Sc<sub>2</sub>InAl<sub>3</sub>N<sub>6</sub> [P31m, No. 157] | optB88-vdW | mixing energy relative to InAlN<sub>2</sub> and ScAlN<sub>2</sub> in the P3m1 structure 0.829 meV atom⁻¹